First-principles data

Compound; Symmetry; System; Method; Remark; Result
BiSbAlS4Br; No. 8; -1.6% equibiaxial strain in (001); r2SCAN+D3(BJ); without LO-TO splitting; highest-frequency Γ mode without LO–TO splitting 361 1/cm
MgZn3Se3Te; No. 156; -; PET-MAD-S 1.6 (machine-learned potential); -; ΔHf -0.92 eV atom⁻¹
LiSr2PO; No. 123; -; hybrid DFT (HSE06); -; ΔHf -1.69 eV atom⁻¹
AuCuCoSn; P3m1; at 5 GPa; HSEsol; -; calculated band gap 0.00 eV